Simulation summary

Q: What does DD-PBE0 on HSE06 geometries give for an indium–oxygen divacancy in bixbyite indium oxide [Ia-3] (charge state 0, total spin 1/2, In site with CN = 6 (avg. In–O 2.19 Å), point group ≈ C1) (remark: this charge is never the stable one)?
A: The total spin-up minus spin-down population of the In atoms is -0.02 electrons and the total spin-up minus spin-down population of the O atoms is 1.02 electrons.

Q: What does PBEsol on HSE06 geometries give for In on Zn's site next to a vacancy of Zn in wurtzite ZnO [P63mc] (charge +1, spin 1, about Cs symmetry)?
A: The total spin-up minus spin-down population of the In atoms is 0.00 electrons, the total spin-up minus spin-down population of the O atoms is 1.72 electrons and the total spin-up minus spin-down population of the Zn atoms is 0.28 electrons.